Simulation summary

Task: estimate the r2SCAN+rVV10 with HSE06 band edges result for I-4 InPS4(100) on top of Pm-3m SrMnO3(111).
Answer: VBM of the film relative to the substrate 1.23 eV and CBM of the film relative to the substrate 2.74 eV

Task: estimate the r2SCAN+rVV10 with HSE06 band edges result for P-3m1 SnS2(0001) on F-43m InAs(100).
Answer: VBM of the film relative to the substrate -2.00 eV and CBM of the film relative to the substrate -0.01 eV

Q: What does r2SCAN+rVV10 with HSE06 band edges give for R-3m CuCrO2(01-12) on top of F-43m GaAs(110)?
A: The VBM of the film relative to the substrate is -1.02 eV and the CBM of the film relative to the substrate is 0.94 eV.

Task: estimate the r2SCAN+rVV10 with HSE06 band edges result for Pmc21 InGaN2(100) [wurtzite (11-20)] on I-42d CuAlS2(101).
Answer: VBM of the film relative to the substrate 0.21 eV and CBM of the film relative to the substrate -1.33 eV

Task: estimate the r2SCAN+rVV10 with HSE06 band edges result for I41/a NbO2(121) on top of Immm CsS(010).
Answer: VBM of the film relative to the substrate 0.64 eV and CBM of the film relative to the substrate -0.55 eV

Q: What does r2SCAN+rVV10 with HSE06 band edges give for Pnma YF3(010) on top of F-43m GaSb(110)?
A: The VBM of the film relative to the substrate is -6.25 eV and the CBM of the film relative to the substrate is 3.45 eV.

Task: estimate the hybrid DFT (HSE06) result for P-4m2 Ga2AsP(100) [zincblende (110)] on P-4m2 InGaP2(100) [zincblende (110)] (remark: not checked against measurements).
Answer: VBM of the film relative to the substrate 0.15 eV and CBM of the film relative to the substrate 0.12 eV

Task: estimate the r2SCAN+rVV10 with HSE06 band edges result for P-4m2 InGaAs2(100) [zincblende (110)] on R-3m RbTbSe2(10-14) (remark: 4f levels left out).
Answer: VBM of the film relative to the substrate 0.79 eV and CBM of the film relative to the substrate -1.19 eV

Task: estimate the r2SCAN+rVV10 with HSE06 band edges result for I-42d ZnGeP2(110) on top of Pca21 ZrO2(110).
Answer: VBM of the film relative to the substrate 3.33 eV and CBM of the film relative to the substrate -0.31 eV

Q: What does r2SCAN+rVV10 with HSE06 band edges give for Fm-3m MgSe(100) on P4mm BaTiO3(100)?
A: The VBM of the film relative to the substrate is 2.20 eV and the CBM of the film relative to the substrate is 1.45 eV.

Q: What does r2SCAN+rVV10 with HSE06 band edges give for P42/nmc ZrO2(100) on top of Pnma GeS(001)?
A: The VBM of the film relative to the substrate is -2.66 eV and the CBM of the film relative to the substrate is 1.35 eV.

Task: estimate the r2SCAN+rVV10 with HSE06 band edges result for F-43m ScPtSb(110) on top of Fm-3m CaF2(110).
Answer: VBM of the film relative to the substrate 7.04 eV and CBM of the film relative to the substrate -1.68 eV

Task: estimate the r2SCAN+rVV10 with HSE06 band edges result for I4/mmm Na4OI2(001) on top of P-4m2 InGaAs2(100) [zincblende (110)].
Answer: VBM of the film relative to the substrate -0.84 eV and CBM of the film relative to the substrate 2.32 eV

Q: What does r2SCAN+rVV10 with HSE06 band edges give for P-1 In4Sn3O12(001) on R3m InSe(0001)?
A: The VBM of the film relative to the substrate is -2.11 eV and the CBM of the film relative to the substrate is -0.45 eV.

Q: What does r2SCAN+rVV10 with dielectric-dependent hybrid r2SCAN band edges give for F-43m AlAs(110) on top of Fd-3m Si(110), coincidence cell 3 (remark: this method missed its lab check)?
A: The VBM of the film relative to the substrate is -0.65 eV and the CBM of the film relative to the substrate is 0.48 eV.

Task: estimate the r2SCAN+rVV10 with HSE06 band edges result for F-43m GaN(100) on P63mc CdSe(10-10).
Answer: VBM of the film relative to the substrate -1.08 eV and CBM of the film relative to the substrate 0.47 eV

Task: estimate the r2SCAN+rVV10 with HSE06 band edges result for P31c Si3N4(10-10) on F-43m ZnS(110).
Answer: VBM of the film relative to the substrate -0.50 eV and CBM of the film relative to the substrate 2.24 eV

Q: What does r2SCAN+rVV10 with HSE06 band edges give for Pna21 MgGeN2(010) on top of F-43m GaP(110)?
A: The VBM of the film relative to the substrate is -1.59 eV and the CBM of the film relative to the substrate is 0.36 eV.

Task: estimate the r2SCAN+rVV10 with HSE06 band edges result for Fdd2 PdF4(110) on top of Pmc21 AlInN2(010) [wurtzite (10-10)].
Answer: VBM of the film relative to the substrate -0.83 eV and CBM of the film relative to the substrate -0.39 eV

Task: estimate the r2SCAN+rVV10 with HSE06 band edges result for P42/mnm MgSb2O6(100) on P63/mmc BaAgSb(10-10).
Answer: VBM of the film relative to the substrate -3.23 eV and CBM of the film relative to the substrate -0.31 eV

Task: estimate the r2SCAN+rVV10 with HSE06 band edges result for Amm2 BaTiO3(010) on top of F-43m InP(110).
Answer: VBM of the film relative to the substrate -3.12 eV and CBM of the film relative to the substrate -0.99 eV

Q: What does r2SCAN+rVV10 with HSE06 band edges give for I41/amd GdVO4(110) on top of Fm-3m PbSe(100) (remark: 4f levels left out)?
A: The VBM of the film relative to the substrate is -4.08 eV.

Q: What does hybrid DFT (HSE06) give for I-42d ZnGeAs2(110) on top of P-4m2 AlInP2(100) [zincblende (110)] (remark: not checked against measurements)?
A: The VBM of the film relative to the substrate is 0.72 eV and the CBM of the film relative to the substrate is -0.42 eV.

Task: estimate the r2SCAN+rVV10 with HSE06 band edges result for P21/m TiS3(001) on top of F-43m AlAs(110).
Answer: VBM of the film relative to the substrate -0.67 eV and CBM of the film relative to the substrate -1.57 eV

Q: What does r2SCAN+rVV10 with HSE06 band edges give for Cmcm Sr2Ta2O7(010) on top of C2/m As2Te3(001)?
A: The VBM of the film relative to the substrate is -2.04 eV and the CBM of the film relative to the substrate is 1.65 eV.

Task: estimate the r2SCAN+rVV10 with HSE06 band edges result for P42/nmc HfO2(001) on top of Pmc21 InGaN2(100) [wurtzite (11-20)].
Answer: VBM of the film relative to the substrate -2.03 eV and CBM of the film relative to the substrate 2.68 eV

Q: What does r2SCAN+rVV10 with HSE06 band edges give for R-3m LaCuO2(01-12) on F-43m LiAlSi(100)?
A: The VBM of the film relative to the substrate is -2.60 eV and the CBM of the film relative to the substrate is 0.76 eV.

Q: What does r2SCAN+rVV10 with HSE06 band edges give for P-3m1 AgScSe2(0001) on Cmcm Ta3N5(001)?
A: The VBM of the film relative to the substrate is 0.73 eV and the CBM of the film relative to the substrate is -0.16 eV.

Q: What does r2SCAN+rVV10 with HSE06 band edges give for R-3m RbTbS2(10-11) on top of Pmn21 Cu2MgSiS4(110) (remark: 4f levels left out)?
A: The VBM of the film relative to the substrate is -0.49 eV and the CBM of the film relative to the substrate is -0.47 eV.

Q: What does r2SCAN+rVV10 with HSE06 band edges give for I-42d CdSnP2(100) on top of P-4m2 InGaP2(001) [zincblende (100)], coincidence cell 4 (remark: not checked against measurements)?
A: The VBM of the film relative to the substrate is 0.01 eV and the CBM of the film relative to the substrate is -0.57 eV.

Task: estimate the r2SCAN+rVV10 with HSE06 band edges result for F-43m BN(110) on P-3m1 BaMg2P2(10-11).
Answer: VBM of the film relative to the substrate -3.20 eV and CBM of the film relative to the substrate 0.84 eV

Q: What does r2SCAN+rVV10 with HSE06 band edges give for Fm-3m CeO2(111) on top of R3m MoS2(0001)?
A: The VBM of the film relative to the substrate is -1.79 eV and the CBM of the film relative to the substrate is 0.28 eV.